Crystal, System, Method, Calculated band gap [eV]
Y2Ni2Sn, "(100)-oriented film, ca. 7 Å thick, in the ordered crystal's own setting, outermost Ni sites occupied by Pt", DFT-r2SCAN, 0.0